First-principles data

[PBE] LuScGaAlO6 (#8): formation energy = -2.92 eV/atom
[r²SCAN] AgLiTa2S6 (#65), at p = 1.5 GPa: density of states within about 0.2 eV of the Fermi level = 0.160 states/eV per atom